First-principles data

Task: estimate the PBE result for cubic perovskite rubidium lead iodide (on the lattice of CsPbI3).
Answer: average electron effective mass 0.18 m_e